Calculated properties

GGA-PBEsol predicts that cubic Be4CoCu (space group F-43m) has a mass density of 5.23 g/cm³, a decomposition energy (negative if stable) of 74 meV per atom and a DOS at the Fermi level of 0.70 per eV per atom.
r²SCAN gives AuCu3-type Sn3Yb a mass density of 8.56 g/cm³, a decomposition energy (negative if stable) of -13 meV per atom and an E_coh of 3.37 eV atom⁻¹.
GGA-PBEsol gives Heusler Fe2GeTi a mass density of 8.28 g/cm³ and a decomposition energy (negative if stable) of -95 meV per atom.
r²SCAN+rVV10 gives Ti2SeS3 (space group C2/m) a mass density of 3.74 g/cm³, a decomposition energy (negative if stable) of 5 meV per atom, an E_coh of 5.09 eV atom⁻¹ and a DOS at the Fermi level of 0.05 per eV per atom.
r²SCAN+rVV10 predicts that rhombohedral Ge2SbTe2 (space group R3m) has a mass density of 6.15 g/cm³, a decomposition energy (negative if stable) of 49 meV per atom and an E_coh of 3.20 eV atom⁻¹.
r²SCAN+U gives Mg4VO5 (space group I4/mmm) a mass density of 3.99 g/cm³ and a decomposition energy (negative if stable) of 9 meV per atom.
r²SCAN gives Sc7ZrNb2N10 (space group R-3m) a mass density of 5.44 g/cm³, a decomposition energy (negative if stable) of 17 meV per atom, an E_coh of 6.76 eV atom⁻¹ and a DOS at the Fermi level of 0.07 per eV per atom.
r²SCAN predicts that Be2InGa3Sn2As8 (space group P2) has a mass density of 5.28 g/cm³, a decomposition energy (negative if stable) of 11 meV per atom and an E_coh of 3.32 eV atom⁻¹.